Computed values

HSE12 run on Co2Ir2CuRu2 (Pm, #6), with the lattice vectors of Co2Ni2CuRu2 finished: DOS within ~0.4 eV of EF = 0.418 states/eV per atom, DOS spin polarization near EF = 0.76 %, largest single-site spin moment (m_max) = 2.322 μB
r2SCAN meta-GGA run on Ti4ZnRh (P4/nmm), at 8 GPa finished: DOS within ~0.4 eV of EF = 0.611 states/eV per atom